First-principles data

| Crystal | Space group | Case | Theory | Vacuum work function [eV] |
|---|---|---|---|---|
| InSnBi | - | (100) film, about 9 Å thick, with Hg for the outermost In | r²SCAN | 4.10 |
| Hf2WSi2 | P4/mbm | (100)-oriented surface, film thickness 6.6 Å | r2SCAN+SOC | 4.11 |